Na21Sr2O(CN2)11(NH2) (P1) was studied in hybrid DFT (HSE06), where its computed band gap equals 4.26 eV. Re6GaAs13 (R3m) was studied in hybrid DFT (HSE06), where its computed band gap equals 1.29 eV. Al2BeSiAs4 (I-42m) was studied in DD-r2SCANH with spin-orbit coupling, where its computed band gap equals 1.91 eV. Within r2SCANh, Ac4AsP3 (Pm-3m) is found to have a computed band gap of 0.75 eV. Within hybrid DFT (HSE06), Y2CdSe4 (Cmc21) is found to have a computed band gap of 1.86 eV. Within hybrid DFT (HSE06), Mg2Rb6O5 (P42/mnm) is found to have a computed band gap of 2.83 eV. Within r2SCAN+rVV10, SnBa2Te4 (P21) is found to have a computed band gap of 1.20 eV. Within hybrid DFT (HSE06), dolomite-type MgSnB2O6 is found to have a computed band gap of 5.84 eV. Within DFT (r2SCAN), NbO5As (Pnma) is found to have a computed band gap of 3.90 eV. TaHfYO6 (P21/c) was studied in hybrid DFT (HSE06), where its computed band gap equals 5.97 eV. Within DD-RSH-CAM with spin-orbit coupling, AlCa3LiAs2S2 (R3m) is found to have a computed band gap of 1.34 eV. Within DFT (r2SCAN), W3Mn2N5 (P-6m2) is found to have a computed band gap of 0.00 eV. Within hybrid DFT (HSE06), Na6SeS5 (P-62m) is found to have a computed band gap of 2.13 eV. Zr2GeSiSe2 (P21/m) was studied in DFT (r2SCAN), where its computed band gap equals 0.00 eV. NbCsN2 (I-42d) was studied in hybrid DFT (HSE06), where its computed band gap equals 2.63 eV. Within hybrid DFT (HSE06), TiInTl3GeO10 (Pmc21) is found to have a computed band gap of 2.10 eV. V2Ni2O7 (P21/c) was studied in hybrid DFT (HSE06), where its computed band gap equals 3.69 eV. Within hybrid DFT (HSE06), GaAg2BSe4 (I-4) is found to have a computed band gap of 1.92 eV. Within hybrid DFT (HSE06), BaB2S (P4/nmm) is found to have a computed band gap of 0.93 eV. Li2NH3Te (C2/m) was studied in G0W0 with spin-orbit coupling, where its computed band gap equals 3.93 eV. Within r2SCANh, Hf22UZnO24N16 (Pm) is found to have a computed band gap of 2.73 eV. NbGa24B7N32 (P1) was studied in hybrid DFT (HSE06), where its computed band gap equals 1.52 eV. SnPtPa (F-43m) was studied in DFT (r2SCAN), where its computed band gap equals 0.00 eV. Na6Mg3Si4Se12 (P2) was studied in hybrid DFT (HSE06), where its computed band gap equals 3.31 eV.